BEEF-vdW run on Ni12ZnGe3 (space group Im-3m) (remark: doubtful: it includes the strain energy of another functional's geometry) finished: ΔHf = -0.21 eV per atom
SevenNet-l3i5 (machine-learned potential) run on monoclinic In₂MnHfTiS₆ (space group C2, no. 5) finished: ΔHf = -0.97 eV per atom
hybrid DFT (HSE06) run on monoclinic In₈P₅As₃ (space group Cm, no. 8) finished: ΔHf = -0.34 eV per atom
DFT (r2SCAN) run on rhombohedral Ba₃W₂O₉ (space group R3̄c, no. 167) finished: ΔHf = -2.92 eV per atom
DFT (r2SCAN) run on orthorhombic Ba₂LaAcO₄I₂ (space group Amm2, no. 38) finished: ΔHf = -3.14 eV per atom
hybrid DFT (HSE06) run on monoclinic Sr₂In₂O₅ (space group C2/m, no. 12) finished: ΔHf = -2.10 eV per atom
DFT (PBEsol) run on monoclinic silver bismuth tungstate (space group C2/m, no. 12) finished: ΔHf = -1.77 eV per atom
SCAN run on orthorhombic BaSrSn₄O₆ (space group Amm2, no. 38) finished: ΔHf = -2.02 eV per atom
hybrid DFT (HSE06) run on triclinic MgHgZn₂Te₂Se₂ (space group P1, no. 1) finished: ΔHf = -0.74 eV per atom
rMS-RPBEl run on HfNb7Al2C6 (space group P3m1) (remark: doubtful: it includes the strain energy of another functional's geometry) finished: ΔHf = -0.65 eV per atom
DFT (PBEsol) run on Au4Al3 (space group I4/mmm) finished: ΔHf = -0.40 eV per atom
DFT (PBEsol) run on cubic V₄GaS₈ finished: ΔHf = -1.01 eV per atom